compound & symmetry & system & theory & result & measured \\
\hline
hcp copper & - & under biaxial strain of +1.2% in the (11$\bar{2}$0) plane & DFT (PBEsol) & theoretical band gap 0.0 eV & unstrained Cu (phase not stated): band gap = 0 eV (a metal, no gap) \\
ZrS2 & P42/nmc & - & DFT-LDA & theoretical smallest direct gap 0.678 eV & - \\